1. Si vacancy with added 4 H near the interface of nitrided SiO2 on 4H-SiC(11-20), 2.2 Å from interface 1, 4H-SiC side: TASK (remark: one site in one model; shallow levels aren't counted) energetically favoured defect charge q throughout the energy gap of 4H-SiC 0.00 e